HSE06 hybrid DFT run on NbFeIr6 [P-6m2, no. 187] (remark: not the ground state) finished: alloy formation enthalpy from the P63/mmc parent compounds NbIr3 and FeIr3 = 9.503 meV/atom, Poisson's ratio (Voigt–Reuss–Hill average) = 0.271, longitudinal sound velocity v_l (polycrystalline) = 5.504 km/s, polycrystalline transverse sound velocity = 3.083 km/s, Debye temperature (elastic) = 421.4 K